First-principles data

| compound | symmetry | method | remark | mixing energy relative to CsGeCl3 and CsPbCl3 in the R3m structure [meV/atom] |
|---|---|---|---|---|
| PbCs2GeCl6 | Fm-3m | HSE06 | doubtful: it includes the strain energy of another functional's geometry | 14.19 |